compound, symmetry, case, theory, remark, result
(111) surface of iridium with 25% of its fcc hollows occupied by oxygen in a 2×2 superstructure, -, "C atom (bonded to 2 H and 2 C) of intact adsorbed EtCOOH, surface coverage 0.98 nm⁻²", r²SCAN+rVV10, "at best metastable, as a reacted form is lower", bond length C-H 1.09 Å; shortest bond length C-C 1.50 Å; longest bond length C-C 1.52 Å; height above the adsorbate-free surface's top heavy atom 3.2 Å
ordered Hf₀.₅Zr₀.₅O₂, #7, "titanium-for-hafnium substitution (Ti_Hf), μ_tot(q = +2) = 2 μB, μ_tot(q = +1) = 1 μB", HSE, the same atoms are lower as another defect; such energies were too low in their lab check, vertical emission energy if radiative (electron capture at charge +2) 3.88 eV
product complex of the gas-phase ligand exchange Ir(acac)(cod) + TiCl4 → Ir(cod)Cl + Ti(acac)Cl3, -, "singlet; acac: acetylacetonate, cod: 1,5-cyclooctadiene", ωB97X-D3(BJ), -, entropy at 298 K and 1 bar relative to the separated reactants -180.4 J/(mol K); Ir-Cl distance (additional bond between the two reactants) 2.40 Å; Ir-Cl Mayer bond order (additional bond between the two reactants) 0.44; total Hirshfeld charge on the first reactant's atoms 0.18 e
non-crystalline In–Ga–Zn oxide with [In]:[Ga]:[Zn] = 2:1:2, -, "In atom (bonded to 5 O at 2.10 to 2.18 Å), pristine structure from quench run 7", HSE06 on r²SCAN geometries, "such values missed their lab check, which had only other elements; a learned potential made the glass", quadrupole coupling C_Q of ¹¹⁵In 167 MHz
non-crystalline In–Ga–Zn oxide with [In]:[Ga]:[Zn] = 3:2:1, -, "In atom (bonded to 6 O; 3.58 Å from the defect) at an O vacancy holding one H (charge -1; as H on metal; the missing O was bonded to 1 In, 2 Ga and 1 Zn; nearest metals Ga at 1.8 Å, In at 1.9 Å, Ga at 2.3 Å, Zn at 2.3 Å and Ga at 3.5 Å)", HSE06 on r²SCAN geometries, "such values missed their lab check, which had only other elements; a learned potential made the glass; metals trap two of the electrons, and in HSE06 such forms are almost never as stable as charge +1", quadrupole coupling C_Q of ¹¹⁵In 152 MHz
"indium gallium oxide (amorphous, 3 In per 1 Ga)", -, "O atom (neighbours Ga at 1.90 Å (which has 5 O), In at 2.12 Å (5 O), In at 2.18 Å (6 O)), pristine structure from quench run 8, 1 eV line broadening, absolute energy scale set by the measured peak of ZnO", LAK with a full core hole on r²SCAN geometries, such values missed their lab check; a learned potential made the glass, onset of the O K-edge absorption (where the cross-section reaches 0.25 Mb) 531.84 eV; centroid of the O K-edge absorption (over 528 to 548 eV) 538.28 eV; peak energy of the O K-edge absorption (1st of 4 peaks) 533.7 eV; peak energy of the O K-edge absorption (2nd of 4 peaks) 536.0 eV; peak energy of the O K-edge absorption (3rd of 4 peaks) 539.6 eV; peak energy of the O K-edge absorption (4th of 4 peaks) 543.5 eV
the reaction Pt(CH3)3(Cp)* → Pt(cyclo[CCHCHCHCH])(CH3)3* + H* on Si-terminated PtSi(011) (axes b < a < c) precovered with 5.7 I per nm², -, 1.58 nm² cell, r²SCAN+rVV10//rev-vdW-DF2, "the same calculation in rev-vdW-DF2 missed its lab check on clean surfaces' barriers; the surface itself rearranges; the layer rearranges into a higher form than its reference, and a lower one may exist", activation barrier from the adsorbed reactant 1.96 eV
"indium gallium oxide (amorphous, 2 In per 1 Ga)", -, "In atom (neighbours O at 2.08, 2.09, 2.14 and 2.19 Å; H at 1.83 Å; nearest metal In at 3.29 Å; 1.83 Å from the defect) at two interstitial H from a split H2 (charge 0; as one H on metal and a hydroxyl; the metals nearest to either H are In at 1.8 Å, Ga at 2.6 Å, In at 2.7 Å, In at 2.7 Å and In at 2.8 Å)", r²SCAN, not checked against measurements; a learned potential made the glass; with the core hole its sign may differ, initial-state In 1s binding-energy shift (relative to its element's mean in the defect-free film) 0.05 eV; initial-state In 1s binding-energy shift (relative to the same atom without the defect) 0.01 eV
solid Pb(C14H23)2 (C14H23 has SMILES CC(C)c1cc(C(C)C)c(C(C)C)[cH-]1), -, "molecular crystal, space group P-1, 1 formula unit per primitive cell", r²SCAN-D4//rev-vdW-DF2, the same calculation in rev-vdW-DF2 missed its lab check on differences between like compounds, static sublimation energy (no vibrations) 134.4 kJ/mol; sublimation enthalpy at 298 K 131.0 kJ/mol; D4 dispersion part of the static sublimation energy 97.7 kJ/mol
"gallium zinc oxide (amorphous, 1 Ga per 1 Zn)", -, "O atom (neighbours Ga at 1.90 Å (which has 4 O), Ga at 1.96 Å (4 O), Zn at 1.99 Å (3 O), Zn at 2.19 Å (4 O); 2.9 Å from the defect) at an O vacancy with one H 2.5 Å away (charge 0; as H on metal; the missing O was bonded to 1 Ga and 2 Zn; the metals nearest to the vacant site are Ga at 1.6 Å, Zn at 1.7 Å, Zn at 2.3 Å, Ga at 3.2 Å and Ga at 3.4 Å)", r²SCAN, not checked against measurements; a learned potential made the glass; this form is never the stable one in HSE06, isotropic ¹⁷O hyperfine coupling -33.0 MHz; principal ¹⁷O hyperfine value (smallest in size) -24.3 MHz; principal ¹⁷O hyperfine value (middle in size) -24.6 MHz; principal ¹⁷O hyperfine value (largest in size) -50.2 MHz
gaseous SnH2(NMe3), -, name: dihydrido(trimethylamine)tin, binary-encounter-Bethe (BEB) theory on G0W0 levels//ωB97X-D3(BJ), not checked against measurements, electron energy at the peak of the ionization cross section 64 eV
clean InN(0001)-2×2 with In adatoms, -, "reaction Al(CH3)3(g) → Al(CH3)2* + CH3* (dissociative adsorption; Al(CH3)2 goes to the In rest atom and CH3 to the In adatom) at an adatom and the nearest rest atom (bare In and bare In), 1.30 nm² cell", RPBE//r²SCAN+rVV10, r2SCAN+rVV10 missed its lab check on barriers; its electronic state is in doubt, transition-state energy (relative to the separated reactants) 0.27 eV
InF₃(011̄2) surface, -, "reaction In* + 3 F* + 2 H2O(g) → In vacancy + InF(OH)2(g) + 2 HF(g) at a top In atom (originally bonded to 6 F), simulation cell with a 1.17 nm² cross-section parallel to the surface", rev-vdW-DF2//r²SCAN+rVV10, r2SCAN+rVV10 missed its lab check on which materials etch, overall reaction energy per atom removed 4.73 eV
"indium zinc oxide (amorphous, 5 In per 1 Zn)", -, "In atom (bonded to 5 O; 3.94 Å from the defect) at an O vacancy holding two H (charge +2; as one H on metal and a hydroxyl; the missing O was bonded to 3 In; nearest metals In at 1.9 Å, In at 2.2 Å, In at 2.7 Å, In at 3.1 Å and In at 3.3 Å)", r²SCAN, "such values missed their lab check, which had only other elements; a learned potential made the glass", quadrupole coupling C_Q of ¹¹⁵In -189 MHz; field-gradient asymmetry η 0.50
"Si(111), with one H on each top Si atom, after 5.2 exchanges per nm² of H for Cl", -, "one impact of a neutral 50 eV Ar atom, incident along the normal, on a line that passes 1.16 Å from Cl 2.0 Å above the top and 1.16 Å from Si 0.1 Å below the top, slab at 0 K", r²SCAN, "not checked against measurements; a longer run might end differently; the slab is thin for this impact; one trajectory, not a mean", "lasting energy change (of the relaxed slab and whatever left it, at rest, over the untouched slab and the free projectile) 12.40 eV"
non-crystalline In–Ga–Zn oxide with [In]:[Ga]:[Zn] = 4:1:1, -, "O atom (bonded to 2 In and 1 Zn; 3.27 Å from the defect) at an O vacancy (charge +2; the missing O was bonded to 3 In; nearest metals In at 2.3 Å, In at 2.5 Å, In at 2.8 Å, In at 3.0 Å and In at 3.1 Å)", r²SCAN, such values missed their lab check; a learned potential made the glass, quadrupole coupling C_Q of ¹⁷O 4.29 MHz; field-gradient asymmetry η 0.47
"N dangling bond backed by three Ga, with the N replaced by S, near the SiO₂/polar Al₀.₂₅Ga₀.₇₅N interfaces", -, "in the Al₀.₂₅Ga₀.₇₅N, 1.1 Å away from interface 2 with SiO₂, nitrogen face (0001̄)", HSE, one site in one model, "net spin moment (charge state 0) 0.00 μB; length of the S atom's shortest bond, to Ga (charge state 0) 2.220 Å; intrinsic atomic orbital (IAO) charge of the S atom (charge state 0) -0.12 e"
a-GeO₂, -, "reaction Ge-O + HCl → Ge-Cl + H-O of one molecule with one Ge-O bond, lowest-lying among such bonds considered", r²SCAN on r²SCAN+rVV10 geometries, the same calculation in r2SCAN+rVV10 missed its lab check on reaction energies; a learned potential made the glass; the attacked bond doesn't fully break, "reaction energy (from the free gas and the empty glass, negative if favourable) -0.74 eV"
gas-phase reaction RhCl₃F₃ + HCl → RhCl₄F₂ + HF, -, -, ωB97M-V//ωB97X-D3(BJ), "this method missed its lab check on transition metals' reaction enthalpies; a ground state's spin is unsure; a species has a lower, rearranged form", reaction enthalpy at 298 K -78.9 kJ/mol; Gibbs energy of reaction at 100 °C and 1 bar -73.8 kJ/mol; Gibbs energy of reaction at 200 °C and 1 bar -72.4 kJ/mol; Gibbs energy of reaction at 300 °C and 1 bar -70.9 kJ/mol; Gibbs energy of reaction at 400 °C and 1 bar -69.5 kJ/mol
non-crystalline In–Ga–Zn oxide with [In]:[Ga]:[Zn] = 2:1:3, -, "O atom (bonded to 1 In and 3 Zn at 1.97 to 2.14 Å), pristine structure from quench run 6", HSE06 on r²SCAN geometries, such values missed their lab check; a learned potential made the glass, quadrupole coupling C_Q of ¹⁷O 2.97 MHz
(101) face of alpha-cristobalite SiO₂ carrying 4.9 hydroxyls per square nanometre as single silanols, -, "surface O atom (bonded to H and Si, and to Ru of the adsorbate; level with the adsorbate-free surface's top heavy atom) beside the adsorbed product of the step O-Ru(C5H5)* + HCOOH → O-Ru(O2CH)* + CpH (earlier: RuCp2 binds at O-H and loses Cp as CpH), surface coverage 0.61 nm⁻²", r²SCAN ΔSCF on r²SCAN+rVV10 geometries, "its lab check passed, but had no case like this; the product may have lower forms", "core-level O 1s binding energy (from the vacuum level of the adsorbate-free surface, calibrated to one measured line) 539.97 eV; core-level O 1s binding-energy shift (relative to the substrate's own line) 1.99 eV; initial-state part of the O 1s shift (relative to the substrate's own line) 1.80 eV; final-state (screening) part of the O 1s shift (relative to the substrate's own line) 0.19 eV"
"TiO₂(101) (anatase, clean surface)", -, "N atom (bonded to 3 F, and to Ti of the surface) of intact adsorbed NF3, surface coverage 0.86 nm⁻²", r²SCAN ΔSCF on r²SCAN+rVV10 geometries, "not checked against measurements; at best metastable, as a reacted form is lower", initial-state part of the N 1s shift (relative to N bonded to 3 F in gaseous NF3) 0.99 eV
NbF₅* + H* → NbF₄* + HF* on Si-terminated NbSi₂(101̄2) with a H precoverage of 9.8 per nm², -, 1.53 nm² of surface per periodic cell, harmonic transition-state theory on RPBE//rev-vdW-DF2, "it may split as it lands; the surface itself rearranges; the layer rearranges into a higher form than its reference, and a lower one may exist; the barrier may be too low, as DFT didn't follow the whole path; DFT didn't follow the whole path; may be too fast, as any rise to the separated fragments isn't counted", "log10 of the forward rate constant in s⁻¹ (200 °C, per site at unit coverages) -9.0; log10 of the forward rate constant in s⁻¹ (300 °C, per site at unit coverages) -5.1; log10 of the forward rate constant in s⁻¹ (400 °C, per site at unit coverages) -2.3"
the reaction Pt(CH2CHCH2)* → Pt(CH2CCH2)* + H* on Pt(111), -, -, harmonic transition-state theory on r²SCAN+rVV10//rev-vdW-DF2, the same calculation in rev-vdW-DF2 missed its lab check on barriers, "log10 of the forward rate constant in s⁻¹ (200 °C) 3.2; log10 of the forward rate constant in s⁻¹ (300 °C) 4.9; log10 of the forward rate constant in s⁻¹ (400 °C) 6.1; log10 of the backward rate constant in s⁻¹ (300 °C, per site at unit coverages) 5.1"